[phonons alone in r2SCAN, at 300 K] YNi2Si2 [I4/mmm], spin-orbit: if heavy: ρph(300 K) = 16.65 μΩ·cm, r2SCAN electron mean free path at room temperature, including any spin-orbit correction = 7.3 nm